crystal; case; theory; remark; quadrupole coupling C_Q of ¹¹⁵In [MHz]
am-InGaZnO4; "In atom (bonded to 5 O; 3.97 Å from the defect) at interstitial H (charge +1; as a hydroxyl; nearest metals Ga at 2.3 Å, Ga at 2.4 Å, Zn at 2.6 Å, Zn at 2.6 Å and Ga at 2.9 Å)"; LAK on r2SCAN geometries; "such values missed their lab check, which had only other elements; a learned potential made the glass"; -234